DFT results

Crystal  Space group  Case  Functional  Net magnetic moment [μB per atom]
VSTe  P-3m1  fixed MoSTe cell  PBE+D3(BJ)  0.26